Computed values

At the transition-state theory on optB88-vdW//r2SCAN+rVV10 level, (1,3-cyclohexadiene)(methylcyclopentadienyl)iridium adsorbed on a full inhibitor layer of aniline (bound by aniline → C6H6N* + ½ H2; 5.4 per nm²), less one molecule per cell, on Cu(111) (clean surface) (A = 1.48 nm² per cell) (remark: not checked against measurements; with estimated vibrations) shows a log10 of the rate coefficient for molecular desorption in s⁻¹ at 150 °C of 10.2, a log10 of the rate coefficient for molecular desorption in s⁻¹ at 250 °C of 11.7 and a log10 of the rate coefficient for molecular desorption in s⁻¹ at 350 °C of 12.8. According to rev-vdW-DF2//r2SCAN+rVV10, the reaction C2H5* + H2O → C2H6O + H* at a full inhibitor layer of iodoethane (bound by EtI → C2H5* + I*; 1.7 per nm²) on amorphous HfO2 with 6.7 OH per nm² (1.19 nm² cell) (remark: r2SCAN+rVV10 missed its lab check on layers' densities and losses; one patch of a glass that a learned potential made; other bonds change too) has an energy of the separated products relative to the separated reactants of 0.18 eV and a desorption energy of the gaseous by-product of 0.89 eV. According to transition-state theory on HSE06-D3(BJ)//r2SCAN+rVV10, HfCl4 adsorbed on Si0.5Ge0.5(100) surface with each dimer's Si bearing OH and its Ge bearing H, on alternate sides of the dimer row (lateral cell area 1.22 nm², under 10 Pa of gas) (remark: not checked against measurements; one random arrangement of the alloy) has a common logarithm of the fraction of sites occupied by the intact molecule at equilibrium at 250 °C, disregarding reactions of -1.0. At the r2SCAN+rVV10 level, the reaction Hf(MeCp)2Me2 → Hf(MeCp)Me2* + MeCp* (Hf(MeCp)2Me2 = dimethylbis(methylcyclopentadienyl)hafnium) at a full inhibitor layer of acetic acid (bound by AcOH → C2H3O2* + ½ H2; 7.4 per nm²) on W(110) (clean surface) (A = 1.48 nm² per cell) (remark: not checked against measurements; a surface atom is drawn up, over an unknown barrier; from a constrained structure, not a true saddle; the inhibitors move aside, over an unknown barrier) shows an ETS relative to the separated reactants of 9.49 eV and an activation barrier from the adsorbed state of 9.97 eV. At the transition-state theory on r2SCAN+rVV10 level, the reaction Ru(tmm)(CO)3 → Ru(tmm)(CO)2* + CO (Ru(tmm)(CO)3 = tricarbonyl(trimethylenemethane)ruthenium) at a full inhibitor layer of 3-hexyne (bound by hexyne + H* → C6H11*; 3.1 per nm²) on TiN(111) terminated by a full O overlayer where the next N plane would sit, with one H per three O (lateral cell area 1.62 nm², under 10 Pa of gas) (remark: not checked against measurements; from a constrained structure, not a true saddle; with estimated vibrations) shows a log₁₀ of the Arrhenius prefactor for the surface reaction starting from the adsorbed state, in s⁻¹, at 250 °C of 13.3 and a log10 of the first-order rate constant for reaction of the adsorbed species, in s⁻¹, at 250 °C of -41.7. At the r2SCAN+rVV10 level, the reaction [C7H5O2]* + Ru(tmm)(CO)3 → [C7H5O2]Ru(tmm)(CO)2* + CO (Ru(tmm)(CO)3 = tricarbonyl(trimethylenemethane)ruthenium) at a full inhibitor layer of benzoic acid (bound by PhCOOH + OH* → C7H5O2* + H2O; 3.4 per nm²), less one molecule per cell, on amorphous SiO2 with 4.1×10¹⁴ OH/cm² (A = 1.45 nm² per cell) (remark: not checked against measurements; an unconfirmed saddle; one patch of a glass that a learned potential made; the slab has a lower form) shows an ETS relative to the separated reactants of 0.99 eV and an activation barrier from the adsorbed state of 1.81 eV. At the transition-state theory on optB88-vdW//r2SCAN+rVV10 level, the reaction Hf(NMe2)4 → C8H23HfN4* + H* (by C-H scission; Hf(NMe2)4 = tetrakis(dimethylamido)hafnium) at a full inhibitor layer of bis(dimethylamino)dimethylsilane (bound by SiMe2(NMe2)2 → SiC4H12N* + C2H6N*; 1.3 per nm²) on pristine C54-TiSi2(001) (lateral cell area 1.57 nm², under 10 Pa of gas) (remark: not checked against measurements; a product has no bond to the surface, and might desorb; assumes that the H is carried off; the slab has a lower form; with estimated vibrations) shows a log10 of the net rate per site in s⁻¹ at 150 °C, ignoring competing reactions of -14.6, a log10 of the net rate per site in s⁻¹ at 250 °C, ignoring competing reactions of -13.2 and a log10 of the net rate per site in s⁻¹ at 350 °C, ignoring competing reactions of -12.3. According to transition-state theory on HSE06-D3(BJ)//r2SCAN+rVV10, the reaction Ru(cymene)(chd·H)* + H2 → Ru(chd·H)(H2)* + cymene (with the co-reactant's H-H bond parted) on amorphous Si3N4 with 4.3 NH2 and 4.3 NH per nm², carrying the product of N-H* + Ru(cymene)(chd) → N-Ru(cymene)(chd·H)* (lateral cell area 1.16 nm², under 10 Pa of gas) (remark: not checked against measurements; its edge-sharing tetrahedra may be unusually reactive; one patch of a glass that a learned potential made; the reference surface relaxed to a lower form; the slab has a lower form; the surface rearranged as it relaxed; with estimated vibrations) has a base-10 logarithm of the product desorption rate constant in s⁻¹ at 250 °C of 12.8.